DFT results

am-In2O3, nearest metal to an H on metal at interstitial H (charge -1); LAK on r2SCAN geometries (remark: such values missed their lab check, which had only other elements; a learned potential made the glass; some sites aren't minima in HSE06; some sites include a lasting rearrangement of the glass; most sites probably have a lower form); mean magnitude of the ¹¹⁵In quadrupolar coupling constant C_Q over 28 sites where that atom is In: 219 MHz; minimum magnitude of the ¹¹⁵In quadrupolar coupling constant C_Q over 28 In sites: 78 MHz; upper end of the range of ¹¹⁵In C_Q magnitudes at 28 indium sites: 473 MHz; ¹¹⁵In C_Q magnitude std. dev. (1σ, 28 In sites): 85 MHz; mean abs(C_Q) of ¹¹⁵In over 8 sites coordinated by 4 O and 1 H: 206 MHz; mean abs(C_Q) of ¹¹⁵In over 16 sites coordinated by 5 O and 1 H: 232 MHz
amorphous In-Ga oxide (In:Ga = 1:2), metal with a share of the trapped electrons at an O vacancy holding one H (charge -1; with two electrons trapped on metals); r2SCAN (remark: such values missed their lab check, which had only other elements; a learned potential made the glass; some sites may ionize in a larger cell; some sites aren't minima in HSE06; some sites include a lasting rearrangement of the glass; most sites are probably less stable than at charge +1); mean magnitude of the ¹¹⁵In quadrupolar coupling constant C_Q over 28 sites where that atom is In: 296 MHz; minimum magnitude of the ¹¹⁵In quadrupolar coupling constant C_Q over 28 In sites: 125 MHz; upper end of the range of ¹¹⁵In C_Q magnitudes at 28 indium sites: 489 MHz; ¹¹⁵In C_Q magnitude std. dev. (1σ, 28 In sites): 97 MHz; mean abs(C_Q) of ¹¹⁵In bonded to 3 O (5 sites): 398 MHz; mean abs(C_Q) of ¹¹⁵In bonded to 4 O (13 sites): 279 MHz